DFT results

## TaNbAgS4, neutral Ta vacancy in a sheet, 28-atom cell
GGA-PBEsol results
density of electronic states g(E) within roughly 0.4 eV on either side of the Fermi level: 0.416 states/eV per atom

## V4Rh5(100) slab (space group I4/mmm), 8.0 Å slab
HSE06 results
remark: doubtful: it includes the strain energy of another functional's geometry
surface energy per unit area: 2.63 J/m^2

## Mg2ZrAg2Ga2 (space group C2/m)
r²SCAN results
average volume per atom: 19.2 Å³ per atom

## CaRuPd2Ga4 (space group R-3m)
r²SCAN results
a-axis lattice constant: 4.216 angstrom
length of lattice vector c: 27.05 angstrom

## ZrMoO4(100) slab (space group Cmmm), 13.4 Å slab
r²SCAN results
density of electronic states g(E) within roughly 0.2 eV on either side of the Fermi level: 0.284 states/eV per atom
spin polarization near the Fermi level: 100 %
maximum spin magnetic moment on a single atom: 1.322 μB

## InGaTe3 (space group C2)
HSE06 results
a-axis lattice constant: 13.70 angstrom
cell length b: 6.262 angstrom
length of lattice vector c: 8.607 angstrom
theoretical density: 5.375 g/cm3
⟨dNN⟩: 2.639 angstrom
angle β between the conventional lattice vectors a and c: 108.3 deg

## GeGa4Se7 (space group Pc)
r2SCANh results
calculated maximum bandgap in the neighbourhood of the Fermi energy: 2.612 eV
calculated gap between the highest occupied and lowest unoccupied levels: 2.612 eV

## CaPt2GaSn (space group P4/nmm)
GGA-PBEsol results
E_f: -0.78 eV atom⁻¹